{"formula": "[TeO(C2HO4)2(OH)3]⁻ in aqueous solution", "case": "octahedral, singlet, ligand bound by 2 carboxyl O, protonated at carboxyl O ×2; ligand, in any protonation state: oxalate", "xc": "B3LYP-D4/C-PCM with 12 explicit outer waters", "mean bond length from Te to the ligand's carboxyl O [Å]": 2.141, "mean bond length from Te to oxo [Å]": 1.861, "mean bond length from Te to hydroxide [Å]": 1.948, "number of hydrogen bonds donated to the outer waters": 2, "number of hydrogen bonds accepted from the outer waters": 7}